Formula	Case	Method	Remark	Shortest bond from adsorbate O to surface Ta [Å]	Largest change in C-O bond length on adsorption [Å]	Largest change in O-H bond length on adsorption [Å]
tBuOH adsorbed on bare cubic TaN(100), distorted	0.65 intact molecules per nm²	r²SCAN+rVV10	the thin slab distorts; the surface is metastable, as it has a lower form	2.22	0.030	0.014